compound, space group, case, method, remark, result, measured
SnF3, P6/mmm, -, r²SCAN+rVV10, -, heat of formation -2.43 eV/atom, -
(11-22) C3ReW2 surface, P-62c, -, r2SCAN, -, surface energy per unit area 3.82 J/m², -
CoCu3GdMn, Amm2, -, r2SCAN, -, K0 106 GPa, -
SZn, P42/mnm, temperature: 300, Boltzmann equation in the hybrid HSE06, -, "direction-averaged lattice thermal conductivity κ_lat at 300 K from the HSE06 phonon BTE 17.86 W m-1 K-1; smallest eigenvalue of the HSE06 κl tensor at 300 K 16.1 W m-1 K-1; max/min LTC anisotropy at 300 K (DFT-HSE06 + BTE) 1.33; mean relative phonon linewidth at 300 K (BTE, HSE06) 2.00 %; off-diagonal share of the lattice thermal conductivity at 300 K in an HSE06 BTE calculation 1.00 %", SZn (F-43m): thermal conductivity = 27 W/(m K) (m-SZn grade)
(10-10) Hf2N3Sc surface, P63mc, -, r2SCAN, -, surface energy per unit area 2.02 J/m², -
OZn2Zr4, C2/m, -, r2SCAN, -, magnetic moment 0.00 μB/atom, -
O7Pd3Zn, P-1, -, r2SCAN, -, volume 11.6 Å^3/atom, -
CoFe3S4, P-42m, "double counting: fixed, bands: r2scan, kelvin: 600, wavelength: 5000", r²SCAN+DMFT at 600 K with no U on the anions and a fixed double counting, "as a metal, which may be false", PM-phase bandgap Eg in the DMFT calculation of optical spectra 0.0 eV; DMFT reflectance at 5000 nm 64 %; DMFT-calculated linear absorption coefficient for 5000 nm light 17.4 per μm; DMFT optical spectral weight below 0.5 eV relative to band theory 99 %; solar absorptance αs of a planar surface (DMFT) 52 %; visible light transmittance of a 10 nm metal film (DMFT) 52 %, -